Computed values

[the study of a defect in HSE06 (with r2SCAN's lattice and size correction)] SrGa₂O₄ (strontium gallate) (space group P2₁/c), point defect Na_Sr: donor ionisation energy EC − ED calculated with HSE06 = 4.01 eV, HSE06 defect acceptor level above the VBM = 1.12 eV, deepest defect level from the nearest band edge (HSE06) = 1.12 eV
[the study of a defect in HSE06 (in r2SCAN's lattice)] zircon-type scandium vanadate (space group I4₁/amd), point defect Ru_V: donor ionisation energy EC − ED calculated with HSE06 = 1.86 eV, HSE06 defect acceptor level above the VBM = 3.16 eV, deepest defect level from the nearest band edge (HSE06) = 1.86 eV
[the study of a defect in HSE06 (with r2SCAN+rVV10's lattice and size correction)] BiSbS₃ (space group Pnma), point defect Hf_Bi: donor ionisation energy EC − ED calculated with HSE06 = 0.13 eV, HSE06 defect acceptor level above the VBM = 1.63 eV, deepest defect level from the nearest band edge (HSE06) = 0.18 eV
[the study of a defect in HSE06 (with r2SCAN's lattice and size correction)] Ca₂Ge₇O₁₆ (space group P-4b2), point defect Te_Ge: donor ionisation energy EC − ED calculated with HSE06 = 2.71 eV, deepest defect level from the nearest band edge (HSE06) = 2.39 eV
[a hydrogen-like model (on r2SCAN+rVV10's band mass)] Cu₂ZnGeTe₃S (space group Cm), point defect Sn_Cu (remark: a hydrogen-like estimate): donor ionisation energy EC − ED calculated with HSE06 = 0.02 eV, deepest defect level from the nearest band edge (HSE06) = 0.02 eV
[a hydrogen-like model (on r2SCAN+rVV10's band mass)] In₂SnS (space group I-42d), point defect Hᵢ (remark: a hydrogen-like estimate): donor ionisation energy EC − ED calculated with HSE06 = 0.00 eV, deepest defect level from the nearest band edge (HSE06) = 0.00 eV
[the study of a defect in HSE06 (in r2SCAN's lattice)] Ca₃Ti₂O₇ (space group Cmc2₁), point defect La_Ca: donor ionisation energy EC − ED calculated with HSE06 = 0.06 eV, deepest defect level from the nearest band edge (HSE06) = 0.06 eV
[the study of a defect in HSE06 (with r2SCAN+rVV10's lattice and size correction)] CdInPS (space group R3m), Cr on Cd's site: donor ionisation energy EC − ED calculated with HSE06 = 1.33 eV, deepest defect level from the nearest band edge (HSE06) = 0.24 eV